DFT results

cubic Laves phase YRh2 | r2SCAN meta-GGA | interband ε2 (0.5 eV): 81 | interband ε2 (0.75 eV): 70 | interband ε2 (1 eV): 57 | interband ε2 (1.25 eV): 49 | interband ε2 (1.5 eV): 50 | interband ε2 (2 eV): 24